rev-vdW-DF2 run on WOI2(ads) on Si-terminated WSi2(112), tetragonal phase (remark: the surface itself rearranges; some starts fell apart, so it may be short-lived) finished: ZPE change on adsorption = 0.04 eV, Bader net charge Q_ads = -1.55 e, ΔΦ (after minus before adsorption) at one adsorbate per 1.24 nm² = 0.12 eV, highest harmonic vibrational frequency of the adsorbate = 604 cm^-1
rev-vdW-DF2 run on HBr on Mo(110) finished: ZPE change on adsorption = 0.01 eV, Bader net charge Q_ads = -0.10 e, ΔΦ (after minus before adsorption) at one adsorbate per 1.12 nm² = -0.44 eV, highest harmonic vibrational frequency of the adsorbate = 1809 cm^-1
rev-vdW-DF2 run on adsorbed CH3CH2CH2CH3 on the Mo–Si-terminated t-MoSi2(110) surface (t = tetragonal) finished: ZPE change on adsorption = -0.02 eV, Bader net charge Q_ads = -0.03 e, ΔΦ (after minus before adsorption) at one adsorbate per 1.25 nm² = -0.49 eV, highest harmonic vibrational frequency of the adsorbate = 3019 cm^-1
rev-vdW-DF2 run on SiF3CH3/NiSi(111) with mixed Ni/Si termination finished: ZPE change on adsorption = 0.01 eV, Bader net charge Q_ads = -0.06 e, ΔΦ (after minus before adsorption) at one adsorbate per 1.16 nm² = -0.16 eV, highest harmonic vibrational frequency of the adsorbate = 3038 cm^-1